Calculated properties

AgAlSiSe₄ (space group I-4, no. 82) by DFT (PBEsol) => C33 56.06 GPa, C44 29.72 GPa, frequency of the highest optical mode at Γ in the computed cell 414.8 cm⁻¹, Poisson's ratio (Voigt–Reuss–Hill average) 0.270, longitudinal wave velocity of the polycrystalline aggregate 3.718 km/s, transverse sound velocity vt of the polycrystalline aggregate 2.087 km/s
Ti2TaMo6 (space group C2/m) by EAM (force field) => atomic volume 16 A^3/atom
Zn₂SiF₈ (space group C2/m, no. 12), (100)-oriented surface, 8.7 Å slab by hybrid DFT (HSE06) => average nearest-neighbour interatomic distance 1.795 Å, slab thickness between the outermost nuclei 6.948 Å, shortest interatomic distance 1.599 Å
Ga₂Se₃ (space group I4₁md, no. 109), neutral point defect Se(Ga), 40-atom host supercell by DFT (LDA) => total spin moment ms of the cell 1 Bohr magnetons, largest on-site spin moment 0.269 Bohr magnetons
TiV (space group P4/nmm, no. 129), point defect Nb(Ti), substituted fraction x = 1/16 by DFT (PBEsol) => mean density of states in a window of roughly ±0.4 eV centred on EF 1.550 states/eV per atom
CdZn₄Se₄Te (space group R3m, no. 160), (11-20)-oriented surface, 8.2 Å slab by SOGGA => E_vac − E_VBM 5.4 eV
Ti₃PdAl₂ (space group Cmmm, no. 65), (100)-oriented surface, 9.5 Å slab by EAM (force field) => surface formation energy 1.2 J/m^2
YNi₁₂ (space group I4/mmm, no. 139), neutral point defect Hᵢ, 26-atom host supercell by DFT (r2SCAN) => mean density of states in a window of roughly ±0.4 eV centred on EF 1.124 states/eV per atom, spin polarization ratio near the Fermi energy -69.04 %, total spin moment ms of the cell 13.54 Bohr magnetons, largest on-site spin moment 0.718 Bohr magnetons
PtNiZn₃ (space group C2/c, no. 15), (001)-oriented surface, 8.6 Å slab by HSE12s+SOC => calculated electronic band gap 0.0 eV
BaScAuS₃ (space group Cmcm, no. 63), (110)-oriented surface, 3.8 Å slab by DFT (PBEsol) => E_vac − E_VBM 5.0 eV
MgSc₆In (space group P4/mmm, no. 123), point defect Ta(Sc) (next to 2 In, 2 Mg and 8 Sc), substituted fraction x = 1/24 by DFT (r2SCAN) => lattice constant a 4.522 Å, lattice parameter c 9.124 Å, avg. dopant–NN distance (12 neighbors) 3.117 Å, change in cell volume per atom -1.455 %
La3In2Ga2 (space group C2/m), (010) surface, 10.4 Å film by DFT (PBEsol) => work function φ 3.1 eV
SnSi₁₁ (space group C222, no. 21), neutral point defect Sn(Si) (site 5 of 5), 24-site supercell, μ_Sn at the Sn-rich limit by r2SCAN+rVV10 (remark: doubtful: it includes the strain energy of another functional's geometry) => E_f 0.7 eV
Cd₂HgZnTe₄ (space group Amm2, no. 38) by hybrid DFT (HSE06) => lattice constant a 4.562 Å, lattice parameter b 9.125 Å, lattice parameter c 12.94 Å, volumetric mass density 6.171 g cm⁻³, average nearest-neighbour interatomic distance 2.756 Å, average distance from Hg to its 4 nearest neighbors 2.819 Å
ReSi₅N₈ (space group P1, no. 1), mid pair by PET-OMat-S (machine-learned potential) => pair interaction energy E_int (negative values indicate attraction) -0.984 eV
HfTiNi2Cu2Ga2 (space group P-4m2), neutral Hf vacancy, 32-atom cell by DFT (PBEsol) => mean density of states in a window of roughly ±0.4 eV centred on EF 0.518 states/eV per atom